First-principles data

A two-dimensional crystal of Cr₂PdTe₆ (P3̄1m) (1 ML) was studied in hybrid DFT (HSE06), where its density of states N(E) averaged over approximately EF ± 0.2 eV equals 0.227 states/eV per atom, its DOS spin polarization near EF equals 14.87 % and its highest spin moment of any atom equals 3.248 μB.
Within DFT-LDA, a two-dimensional crystal of BiNO₄ (Aem2) (1 ML) is found to have a calculated direct band gap of 2.750 eV.